Calculated properties

According to AM05, L12 ScPt<sub>3</sub> (Pm-3m, no. 221) has a density of states within about 0.2 eV of the Fermi level of 0.669 states/eV per atom, a shear modulus (Hill average) of 110.9 GPa, a Young's modulus (Hill average) of 286.1 GPa, an elastic constant C11 of 335.2 GPa, an elastic constant C12 of 173.5 GPa and an elastic constant C44 of 137.0 GPa.
At the DFT-PBE level, pre-perovskite PbTiO<sub>3</sub> shows an energy of formation of -2.30 eV per atom. As measured, PbTiO3 (macedonite, P4mm) has a formation enthalpy of -1198.7 kJ/mol (298.15 K).